Relaxed structures from a DFT study of CH3CH2CH2C adsorbed on Rh(100)

They can include metastable forms and reference structures, such as a clean host or a free molecule. Learned potentials proposed many of the starting structures, and made any amorphous part.

A slab (C4H7Rh80), relaxed in rev-vdW-DF2 with the first 48 atoms held:
91
Lattice="10.7803 0 0 0 10.7803 0 0 0 25" pbc="T T F"
Rh 0 0 6
Rh 2.695 0 6
Rh 5.39 0 6
Rh 8.085 0 6
Rh 0 2.695 6
Rh 2.695 2.695 6
Rh 5.39 2.695 6
Rh 8.085 2.695 6
Rh 0 5.39 6
Rh 2.695 5.39 6
Rh 5.39 5.39 6
Rh 8.085 5.39 6
Rh 0 8.085 6
Rh 2.695 8.085 6
Rh 5.39 8.085 6
Rh 8.085 8.085 6
Rh 1.347 1.347 7.906
Rh 4.043 1.347 7.906
Rh 6.738 1.347 7.906
Rh 9.433 1.347 7.906
Rh 1.347 4.043 7.906
Rh 4.043 4.043 7.906
Rh 6.738 4.043 7.906
Rh 9.433 4.043 7.906
Rh 1.347 6.738 7.906
Rh 4.043 6.738 7.906
Rh 6.738 6.738 7.906
Rh 9.433 6.738 7.906
Rh 1.347 9.433 7.906
Rh 4.043 9.433 7.906
Rh 6.738 9.433 7.906
Rh 9.433 9.433 7.906
Rh 0 0 9.811
Rh 2.695 0 9.811
Rh 5.39 0 9.811
Rh 8.085 0 9.811
Rh 0 2.695 9.811
Rh 2.695 2.695 9.811
Rh 5.39 2.695 9.811
Rh 8.085 2.695 9.811
Rh 0 5.39 9.811
Rh 2.695 5.39 9.811
Rh 5.39 5.39 9.811
Rh 8.085 5.39 9.811
Rh 0 8.085 9.811
Rh 2.695 8.085 9.811
Rh 5.39 8.085 9.811
Rh 8.085 8.085 9.811
Rh 1.351 1.349 11.733
Rh 4.041 1.346 11.745
Rh 6.733 1.347 11.728
Rh 9.435 1.35 11.698
Rh 1.35 4.045 11.728
Rh 4.042 4.04 11.737
Rh 6.734 4.047 11.724
Rh 9.433 4.046 11.733
Rh 1.346 6.737 11.735
Rh 4.043 6.738 11.729
Rh 6.739 6.738 11.737
Rh 9.432 6.737 11.744
Rh 1.352 9.43 11.722
Rh 4.043 9.434 11.737
Rh 6.734 9.428 11.723
Rh 9.432 9.428 11.728
Rh 8.103 0.02 13.607
Rh 10.758 0.011 13.613
Rh 2.689 2.698 13.552
Rh 5.402 2.698 13.552
Rh 8.1 2.671 13.609
Rh 10.756 2.661 13.634
Rh 0.004 5.391 13.55
Rh 2.693 5.387 13.554
Rh 5.392 5.387 13.555
Rh 8.081 5.378 13.553
Rh 0.003 8.098 13.551
Rh 2.692 8.087 13.554
Rh 5.393 8.088 13.555
Rh 8.082 8.095 13.552
Rh 2.684 10.777 13.554
Rh 5.399 10.776 13.552
C 9.428 1.341 14.592
H 0.111 3.631 15.72
C 9.395 1.251 16.113
H 8.523 0.632 16.396
H 8.486 3.193 16.407
H 10.289 0.697 16.462
C 9.316 2.604 16.839
C 10.612 3.4 16.778
H 0.674 2.842 17.216
H 10.524 4.369 17.29
H 9.052 2.411 17.892

A slab (C4H7Rh80), relaxed in rev-vdW-DF2 with the first 48 atoms held:
91
Lattice="10.7803 0 0 0 10.7803 0 0 0 25" pbc="T T F"
Rh 0 0 6
Rh 2.695 0 6
Rh 5.39 0 6
Rh 8.085 0 6
Rh 0 2.695 6
Rh 2.695 2.695 6
Rh 5.39 2.695 6
Rh 8.085 2.695 6
Rh 0 5.39 6
Rh 2.695 5.39 6
Rh 5.39 5.39 6
Rh 8.085 5.39 6
Rh 0 8.085 6
Rh 2.695 8.085 6
Rh 5.39 8.085 6
Rh 8.085 8.085 6
Rh 1.347 1.347 7.906
Rh 4.043 1.347 7.906
Rh 6.738 1.347 7.906
Rh 9.433 1.347 7.906
Rh 1.347 4.043 7.906
Rh 4.043 4.043 7.906
Rh 6.738 4.043 7.906
Rh 9.433 4.043 7.906
Rh 1.347 6.738 7.906
Rh 4.043 6.738 7.906
Rh 6.738 6.738 7.906
Rh 9.433 6.738 7.906
Rh 1.347 9.433 7.906
Rh 4.043 9.433 7.906
Rh 6.738 9.433 7.906
Rh 9.433 9.433 7.906
Rh 0 0 9.811
Rh 2.695 0 9.811
Rh 5.39 0 9.811
Rh 8.085 0 9.811
Rh 0 2.695 9.811
Rh 2.695 2.695 9.811
Rh 5.39 2.695 9.811
Rh 8.085 2.695 9.811
Rh 0 5.39 9.811
Rh 2.695 5.39 9.811
Rh 5.39 5.39 9.811
Rh 8.085 5.39 9.811
Rh 0 8.085 9.811
Rh 2.695 8.085 9.811
Rh 5.39 8.085 9.811
Rh 8.085 8.085 9.811
Rh 1.345 1.347 11.737
Rh 4.043 1.349 11.729
Rh 6.739 1.348 11.737
Rh 9.431 1.347 11.745
Rh 1.351 4.039 11.724
Rh 4.043 4.044 11.737
Rh 6.733 4.039 11.723
Rh 9.432 4.039 11.729
Rh 1.351 6.738 11.733
Rh 4.041 6.737 11.744
Rh 6.733 6.737 11.728
Rh 9.435 6.741 11.698
Rh 1.349 9.435 11.728
Rh 4.042 9.431 11.735
Rh 6.734 9.437 11.722
Rh 9.434 9.436 11.732
Rh 2.696 8.089 13.55
Rh 0.003 2.707 13.553
Rh 2.692 2.697 13.555
Rh 5.393 2.698 13.555
Rh 8.081 2.705 13.552
Rh 2.683 5.386 13.553
Rh 5.4 5.387 13.552
Rh 8.105 5.408 13.607
Rh 10.756 5.405 13.61
Rh 5.402 8.089 13.55
Rh 8.095 8.064 13.612
Rh 10.746 8.061 13.635
Rh 0.003 10.776 13.552
Rh 2.692 10.778 13.554
Rh 5.392 10.777 13.554
Rh 8.081 10.769 13.553
C 9.425 6.733 14.592
H 0.892 8.263 15.716
C 9.328 6.705 16.113
H 8.737 5.815 16.398
H 0.514 5.859 16.432
H 8.743 7.582 16.453
C 10.678 6.676 16.849
C 0.653 7.995 16.775
H 0.064 8.827 17.19
H 1.618 7.947 17.301
H 10.484 6.422 17.904

A slab (C4H7Rh80), relaxed in rev-vdW-DF2 with the first 48 atoms held:
91
Lattice="10.7803 0 0 0 10.7803 0 0 0 25" pbc="T T F"
Rh 0 0 6
Rh 2.695 0 6
Rh 5.39 0 6
Rh 8.085 0 6
Rh 0 2.695 6
Rh 2.695 2.695 6
Rh 5.39 2.695 6
Rh 8.085 2.695 6
Rh 0 5.39 6
Rh 2.695 5.39 6
Rh 5.39 5.39 6
Rh 8.085 5.39 6
Rh 0 8.085 6
Rh 2.695 8.085 6
Rh 5.39 8.085 6
Rh 8.085 8.085 6
Rh 1.347 1.347 7.906
Rh 4.043 1.347 7.906
Rh 6.738 1.347 7.906
Rh 9.433 1.347 7.906
Rh 1.347 4.043 7.906
Rh 4.043 4.043 7.906
Rh 6.738 4.043 7.906
Rh 9.433 4.043 7.906
Rh 1.347 6.738 7.906
Rh 4.043 6.738 7.906
Rh 6.738 6.738 7.906
Rh 9.433 6.738 7.906
Rh 1.347 9.433 7.906
Rh 4.043 9.433 7.906
Rh 6.738 9.433 7.906
Rh 9.433 9.433 7.906
Rh 0 0 9.811
Rh 2.695 0 9.811
Rh 5.39 0 9.811
Rh 8.085 0 9.811
Rh 0 2.695 9.811
Rh 2.695 2.695 9.811
Rh 5.39 2.695 9.811
Rh 8.085 2.695 9.811
Rh 0 5.39 9.811
Rh 2.695 5.39 9.811
Rh 5.39 5.39 9.811
Rh 8.085 5.39 9.811
Rh 0 8.085 9.811
Rh 2.695 8.085 9.811
Rh 5.39 8.085 9.811
Rh 8.085 8.085 9.811
Rh 4.043 1.345 11.738
Rh 1.351 1.351 11.724
Rh 6.734 1.352 11.724
Rh 9.433 1.352 11.731
Rh 1.345 4.043 11.738
Rh 4.043 4.043 11.73
Rh 6.741 4.043 11.739
Rh 9.433 4.043 11.747
Rh 1.352 6.734 11.723
Rh 4.043 6.74 11.738
Rh 6.734 6.734 11.724
Rh 9.433 6.734 11.731
Rh 1.352 9.433 11.731
Rh 4.043 9.433 11.747
Rh 6.734 9.433 11.73
Rh 9.434 9.433 11.694
Rh 2.684 0.004 13.553
Rh 5.401 0.004 13.553
Rh 0.004 2.684 13.553
Rh 2.692 2.692 13.555
Rh 5.393 2.692 13.555
Rh 8.082 2.683 13.554
Rh 0.004 5.401 13.553
Rh 2.692 5.393 13.555
Rh 5.393 5.393 13.555
Rh 8.082 5.402 13.554
Rh 2.684 8.082 13.553
Rh 5.401 8.081 13.553
Rh 8.109 8.107 13.608
Rh 10.759 8.106 13.612
Rh 8.109 10.759 13.608
Rh 10.759 10.76 13.612
C 9.436 9.432 14.591
C 9.478 9.432 16.109
H 7.513 8.583 16.414
H 7.544 10.348 16.416
H 10.034 8.538 16.452
H 10.064 10.307 16.452
C 8.091 9.455 16.771
C 8.179 9.451 18.293
H 8.697 8.551 18.658
H 7.178 9.47 18.747
H 8.732 10.329 18.66

A slab (C4H7Rh80), relaxed in rev-vdW-DF2 with the first 48 atoms held:
91
Lattice="10.7803 0 0 0 10.7803 0 0 0 25" pbc="T T F"
Rh 0 0 6
Rh 2.695 0 6
Rh 5.39 0 6
Rh 8.085 0 6
Rh 0 2.695 6
Rh 2.695 2.695 6
Rh 5.39 2.695 6
Rh 8.085 2.695 6
Rh 0 5.39 6
Rh 2.695 5.39 6
Rh 5.39 5.39 6
Rh 8.085 5.39 6
Rh 0 8.085 6
Rh 2.695 8.085 6
Rh 5.39 8.085 6
Rh 8.085 8.085 6
Rh 1.347 1.347 7.906
Rh 4.043 1.347 7.906
Rh 6.738 1.347 7.906
Rh 9.433 1.347 7.906
Rh 1.347 4.043 7.906
Rh 4.043 4.043 7.906
Rh 6.738 4.043 7.906
Rh 9.433 4.043 7.906
Rh 1.347 6.738 7.906
Rh 4.043 6.738 7.906
Rh 6.738 6.738 7.906
Rh 9.433 6.738 7.906
Rh 1.347 9.433 7.906
Rh 4.043 9.433 7.906
Rh 6.738 9.433 7.906
Rh 9.433 9.433 7.906
Rh 0 0 9.811
Rh 2.695 0 9.811
Rh 5.39 0 9.811
Rh 8.085 0 9.811
Rh 0 2.695 9.811
Rh 2.695 2.695 9.811
Rh 5.39 2.695 9.811
Rh 8.085 2.695 9.811
Rh 0 5.39 9.811
Rh 2.695 5.39 9.811
Rh 5.39 5.39 9.811
Rh 8.085 5.39 9.811
Rh 0 8.085 9.811
Rh 2.695 8.085 9.811
Rh 5.39 8.085 9.811
Rh 8.085 8.085 9.811
Rh 1.349 1.348 11.744
Rh 4.04 1.347 11.733
Rh 6.735 1.345 11.698
Rh 9.437 1.348 11.728
Rh 1.347 4.041 11.737
Rh 4.039 4.046 11.724
Rh 6.738 4.047 11.729
Rh 9.437 4.047 11.723
Rh 1.347 6.737 11.729
Rh 4.045 6.738 11.737
Rh 6.739 6.739 11.745
Rh 9.431 6.737 11.737
Rh 1.349 9.434 11.735
Rh 4.041 9.431 11.728
Rh 6.737 9.429 11.732
Rh 9.436 9.428 11.722
Rh 5.424 0.024 13.634
Rh 8.075 0.021 13.612
Rh 2.708 2.699 13.553
Rh 5.415 2.68 13.61
Rh 8.065 2.677 13.607
Rh 10.771 2.698 13.552
Rh 2.698 5.388 13.555
Rh 5.387 5.378 13.553
Rh 8.089 5.381 13.552
Rh 10.777 5.387 13.555
Rh 2.699 8.088 13.554
Rh 5.387 8.091 13.552
Rh 8.089 8.096 13.553
Rh 10.778 8.089 13.554
Rh 2.695 10.777 13.55
Rh 10.768 10.777 13.55
C 6.746 1.35 14.592
H 4.465 10.658 15.725
C 6.843 1.378 16.112
H 7.462 2.25 16.396
H 4.901 2.282 16.419
H 7.399 0.484 16.455
C 4.7 0.154 16.782
C 5.493 1.452 16.845
H 5.261 10.092 17.215
H 3.733 0.237 17.299
H 5.691 1.711 17.899
